Simulation summary

a single W adatom on Rh(110); DFT (PBEsol) (remark: the same calculation in r2SCAN+rVV10 missed its lab check on metal adatoms; the adatom is metastable, as it's lower once it enters or rearranges the surface); energy of adsorption from the free atom (negative for stable adsorption) -8.263 eV
single aluminum adatom on aluminum (111) with gold on a quarter of the top-layer lattice sites; RPBE (remark: the same calculation in r2SCAN+rVV10 missed its lab check on metal adatoms; the added element's arrangement is assumed); energy of adsorption from the free atom (negative for stable adsorption) -2.391 eV
Re monomer on Cu(100); DFT (PBEsol) (remark: the same calculation in r2SCAN+rVV10 missed its lab check on metal adatoms; functionals disagree on its spin); energy of adsorption from the free atom (negative for stable adsorption) -3.953 eV
isolated Mo adatom on clean β-Si₃N₄(0001); r2SCAN+rVV10 (remark: this method missed its lab check on metal adatoms; the surface is metastable, as it has a lower form); energy of adsorption from the free atom (negative for stable adsorption) -5.211 eV
a single Cl adatom on Pd(111); r2SCAN+rVV10 (remark: not checked against measurements; the slab's magnetism may be an artefact); energy of adsorption from the free atom (negative for stable adsorption) -3.461 eV
Cl/TaC(100) (single adatom, bare surface); RPBE (remark: not checked against measurements); energy of adsorption from the free atom (negative for stable adsorption) -3.512 eV
Cl monomer on W(100); r2SCAN+rVV10 (remark: not checked against measurements; the program warned about an electronic state; the slab's magnetism may be an artefact); energy of adsorption from the free atom (negative for stable adsorption) -4.884 eV
single Ir adatom on a MoS₂ monolayer; DFT (PBEsol) (remark: the same calculation in r2SCAN+rVV10 missed its lab check on metal adatoms); energy of adsorption from the free atom (negative for stable adsorption) -4.089 eV
single niobium adatom supported on monolayer SnS₂ in the 1T phase; DFT (PBEsol) (remark: the same calculation in r2SCAN+rVV10 missed its lab check on metal adatoms); energy of adsorption from the free atom (negative for stable adsorption) -6.857 eV
single silver adatom supported on monolayer PtS₂ in the 1T phase; rev-vdW-DF2 (remark: the same calculation in r2SCAN+rVV10 missed its lab check on metal adatoms); energy of adsorption from the free atom (negative for stable adsorption) -1.193 eV
single Bi adatom on Cl-terminated Si(111) (one Cl per surface Si atom); r2SCAN+rVV10 (remark: this method missed its lab check on metal adatoms; the adatom is metastable, as it's lower once it enters or rearranges the surface); energy of adsorption from the free atom (negative for stable adsorption) -0.162 eV
P monomer on Ag(100); r2SCAN+rVV10 (remark: not checked against measurements); energy of adsorption from the free atom (negative for stable adsorption) -3.615 eV